Simulation summary

Crystal & Case & Functional & Remark & Result \\
\hline
clean TiN(100) & reaction [C8H17O3P]H* + MoCl5 → [C8H17O3P]MoCl4* + HCl at a full inhibitor layer of octylphosphonic acid (bound by OctPO3H2 → PC8H18O3* + ½ H2; 5.0 per nm²), less one molecule per cell,, surface cell area 1.78 nm², p = 10 Pa & transition-state theory on rev-vdW-DF2//r2SCAN+rVV10 & not checked against measurements; an unconfirmed saddle; each molecule is taken to wait as the bound ion; the adsorbed precursor is ionized, so this holds only at about one per cell; with estimated vibrations & activation energy of the reaction from the adsorbed state, from the local Arrhenius slope at 400 °C 1.73 eV; log10 of the rate constant from the adsorbed state in s⁻¹ at 400 °C -2.2 \\
clean, unfunctionalized surface of amorphous HfO2 & reaction Mo(PhEt)2 → Mo(PhEt)* + PhEt (Mo(PhEt)2 = bis(ethylbenzene)molybdenum), lateral cell area: 1.19 nm² & rev-vdW-DF2//r2SCAN+rVV10 & not checked against measurements; one patch of a glass that a learned potential made & ΔEr for non-interacting reactants going to non-interacting products -0.59 eV \\